First-principles data

We ran DFT (r2SCAN) on B incorporated interstitially at the interface of a commensurate heterostructure of tetragonal MoSi2(110) and Ta-terminated WC-type TaN(0001) (Γ = 1/0.71 atoms/nm², 4:9 interface supercell, twisted by 0.1°, TaN lattice strained 2.8% and 2.5%) (remark: not checked against measurements; an idealized interface, with no sites tried inside the TaN; the host has moments that may be an artifact; the conductor would break within itself first) and found that its interstitial-solute segregation energy to the TaN fracture surface from bulk MoSi2 (negative for favorable segregation) is -2.49 eV.